First-principles data

## rock-salt SrO with 4 Be for Sr in 16 formula units, one quasi-random cell, stress-free, space group P1, pseudocubic axes a ≤ b ≤ c
LDA results
remark: the same calculation in r2SCAN+rVV10 missed its lab check
soft-mode frequency along a: 248 cm-1
soft-mode frequency along b: 210 cm-1
soft-mode frequency along c: 177 cm-1
soft-mode share of the ionic permittivity along a: 0.11
soft-mode share of the ionic permittivity along b: 0.08
soft-mode share of the ionic permittivity along c: 0.10

## SrZrO₃ (perovskite, 8 f.u. cell, 1 Ce in place of Zr), stress-free, space group P-1, pseudocubic axes a ≤ b ≤ c
LDA results
remark: the same calculation in r2SCAN+rVV10 missed its lab check
soft-mode frequency along a: 98 cm-1
soft-mode frequency along b: 185 cm-1
soft-mode frequency along c: 151 cm-1
soft-mode share of the ionic permittivity along a: 0.13
soft-mode share of the ionic permittivity along b: 0.13
soft-mode share of the ionic permittivity along c: 0.09

## TiO₂ in the rutile structure with Dy on 1 of the Ti sites and H on 1 of the interstitial sites in 16 formula units, lowest arrangement found, stress-free, space group P1, the ideal rutile cell's axes a ≤ b
r²SCAN+rVV10 results
remark: this method missed its lab check; the rutile cell can't hold a distortion that may lower it; the cell is polar, so this may be a frozen ferroelectric's response; undoped rutile TiO2 comes out much too soft
soft-mode frequency along a: 35 cm-1
soft-mode frequency along b: 50 cm-1
soft-mode frequency along c: 79 cm-1
soft-mode share of the ionic permittivity along a: 0.17
soft-mode share of the ionic permittivity along b: 0.37
soft-mode share of the ionic permittivity along c: 0.25

## TiO₂ in the rutile structure with 4 Sb in place of Ti and 1 vacant Ti site for every 12 formula units, lowest arrangement found, stress-free, space group Pmm2, the ideal rutile cell's axes a ≤ b
r²SCAN+rVV10 results
remark: this method missed its lab check; the rutile cell can't hold a distortion that may lower it; the cell is polar, so this may be a frozen ferroelectric's response; undoped rutile TiO2 comes out much too soft
soft-mode frequency along a: 41 cm-1
soft-mode frequency along b: 41 cm-1
soft-mode frequency along c: 86 cm-1
soft-mode share of the ionic permittivity along a: 0.72
soft-mode share of the ionic permittivity along b: 0.72
soft-mode share of the ionic permittivity along c: 0.71

## anatase cell of 16 TiO₂ units with 1 Y and 1 P occupying Ti positions, lowest arrangement found, stress-free, space group Pm, the ideal anatase cell's axes a ≤ b
LDA results
remark: the same calculation in r2SCAN+rVV10 missed its lab check; the cell is polar, so this may be a frozen ferroelectric's response
soft-mode frequency along a: 47 cm-1
soft-mode frequency along b: 248 cm-1
soft-mode frequency along c: 297 cm-1
soft-mode share of the ionic permittivity along a: 0.18
soft-mode share of the ionic permittivity along b: 0.12
soft-mode share of the ionic permittivity along c: 0.10

## rutile TiO2 with 1 Ga for Ti and 1 Sb for Ti in 16 formula units, lowest arrangement found, stress-free, space group Fmm2, the ideal rutile cell's axes a ≤ b
r²SCAN+rVV10 results
remark: this method missed its lab check; the cell is polar, so this may be a frozen ferroelectric's response; undoped rutile TiO2 comes out much too soft
soft-mode frequency along a: 52 cm-1
soft-mode frequency along b: 52 cm-1
soft-mode frequency along c: 67 cm-1
soft-mode share of the ionic permittivity along a: 0.31
soft-mode share of the ionic permittivity along b: 0.31
soft-mode share of the ionic permittivity along c: 0.35

## rutile TiO2 with 4 Zn for Ti and 8 Ta for Ti in 12 formula units, lowest arrangement found, stress-free, space group P42/mnm, the ideal rutile cell's axes a ≤ b
LDA results
remark: the same calculation in r2SCAN+rVV10 missed its lab check; undoped rutile TiO2 comes out much too soft
soft-mode frequency along a: 161 cm-1
soft-mode frequency along b: 161 cm-1
soft-mode frequency along c: 214 cm-1
soft-mode share of the ionic permittivity along a: 0.18
soft-mode share of the ionic permittivity along b: 0.18
soft-mode share of the ionic permittivity along c: 0.11

## Ruddlesden-Popper-type Ca₅Sn₄O₁₃, stress-free, space group Cmc21, the ideal Ruddlesden-Popper cell's axes a ≤ b
r²SCAN+rVV10 results
remark: this method missed its lab check
soft-mode frequency along a: 194 cm-1
soft-mode frequency along b: 194 cm-1
soft-mode frequency along c: 111 cm-1
soft-mode share of the ionic permittivity along a: 0.12
soft-mode share of the ionic permittivity along b: 0.12
soft-mode share of the ionic permittivity along c: 0.15

## rutile-type TiO₂–GeO₂ superlattice with (101) interfaces, 1 and 3 cation planes in turn, stress-free, space group P21/c, the ideal rutile cell's axes
PBEsol results
remark: the same calculation in r2SCAN+rVV10 missed its lab check; undoped rutile TiO2 comes out much too soft
soft-mode frequency along a: 39 cm-1
soft-mode frequency along b: 41 cm-1
soft-mode frequency along c: 39 cm-1
soft-mode share of the ionic permittivity along a: 0.91
soft-mode share of the ionic permittivity along b: 0.92
soft-mode share of the ionic permittivity along c: 0.77